According to DFT-PBE, Ge₃Si₅ (Amm2) ((100) plane strained biaxially by +2%) has a total energy per atom referenced to zero strain of 9.492 meV/atom and an avg. in-plane stress (+ = tension) of 3.417 GPa.
At the DFT-PBEsol level, Ti2SiGe (P2/m) (+3% biaxial strain in the (001) plane) shows an atomic volume of 15 Å^3/atom.